Simulation summary

Task: estimate the HSE06 on r²SCAN geometries result for the nearest metal to an H on metal at interstitial H (charge -1) in amorphous mixed oxide of indium, gallium and zinc in the atomic proportions 3:1:1 (remark: such values missed their lab check, which had only other elements; a learned potential made the glass; some sites aren't minima in HSE06; some sites include a lasting rearrangement of the glass; most sites probably have a lower form).
Answer: average magnitude of C_Q = e²qQ/h for ¹¹⁵In over 18 sites where the species is In 284 MHz, ¹¹⁵In quadrupole coupling e²qQ/h (C_Q), smallest magnitude among 18 sites occupied by In 134 MHz, max. absolute ¹¹⁵In QCC (C_Q, 18 In sites) 452 MHz, ¹¹⁵In NQCC (C_Q) magnitude scatter (1σ, N = 18 In sites) 85 MHz, magnitude of the ¹¹⁵In quadrupole coupling constant C_Q (e²qQ/h), mean of 4 sites bonded to 4 O and 1 H 278 MHz and magnitude of the ¹¹⁵In quadrupole coupling constant C_Q (e²qQ/h), mean of 14 sites bonded to 5 O and 1 H 286 MHz